We ran GGA-PBEsol on ordered CdS0.5Se0.5 in P-4m2 (remark: doubtful: it includes the strain energy of another functional's geometry) and found that its ΔE_f is -0.58 eV atom⁻¹.

We ran SevenNet-0 (machine-learned potential) on LiAg2O6 in P321 (remark: doubtful: it relaxed to a cell whose proportions differ from the given one's by over 8%; without LO-TO splitting) and found that its highest phonon wavenumber at q = 0 (without LO–TO splitting) is 497 1/cm.